DFT results

[DFT-r2SCAN] Y3AlSi3 (space group Cmcm): bulk modulus = 93 GPa